According to r2SCAN with spin–orbit coupling, electrons in Al₂Mo₃O₁₂ (Pbcn, no. 60) (remark: The electrons are so heavy that they may hop rather than move in bands, which the calculation assumes) has a highest power factor over relaxation time (300 K) of 5.5 ×10¹⁰ W/(m K² s), a highest power factor over relaxation time (600 K) of 6.3 ×10¹⁰ W/(m K² s) and a highest power factor over relaxation time (900 K) of 6.2 ×10¹⁰ W/(m K² s).
At the r2SCAN with spin–orbit coupling level, breathing pyrochlore CuGaCr₄S₈ shows an orbital moments (spins along c, Cr) of -0.016 μB and an orbital moments (spins along a, Cr) of -0.016 μB.